Simulation summary

crystal  space group  case  method  result
YNi3Cu2  P6/mmm  +1.5% biaxial strain in the (0001) plane, other dimensions held  WC  density of states within about 0.2 eV of the Fermi level 0.715 states/eV per atom; energy relative to the unstrained cell 5.387 meV/atom; mean in-plane stress, positive in tension 4.910 GPa
SnPbSi2O8  Cmm2  on the lattice of SnGeSi2O8  PBEsol  mean distance to the nearest neighbour 1.788 Å; mean distance from the Pb site to its 6 nearest neighbours 2.050 Å